DFT results

According to hybrid DFT (HSE06), the gallium-vacancy pair (GaAl–VAl) in w-aluminum nitride (charge 0, spin 3/2, about Cs symmetry, nucleus: Al with 4 N at 1.86 to 1.89 Å, 1.86 Å from the atom with the most spin, mean of 2 alike, the higher in isotropic coupling's size of 2 such) (remark: the isotropic part lacks core polarization) has an aluminum-27 A-tensor principal value closest to zero of -7.82 MHz, an intermediate-magnitude principal value of the ²⁷Al hyperfine tensor of -8.93 MHz and an aluminum-27 A-tensor principal value with the largest magnitude of -9.04 MHz.

At the hybrid DFT (HSE06) level, the calcium-germanium pair (CaAl–GeAl) in sapphire (aluminium oxide) (charge +2, spin 1, about C1 symmetry, nucleus: Al with 6 O at 1.80 to 2.15 Å, 5.86 Å from the atom with the most spin) (remark: the isotropic part lacks core polarization) shows an aluminum-27 A-tensor principal value closest to zero of -11.7 MHz, an intermediate-magnitude principal value of the ²⁷Al hyperfine tensor of -12.4 MHz and an aluminum-27 A-tensor principal value with the largest magnitude of -12.7 MHz.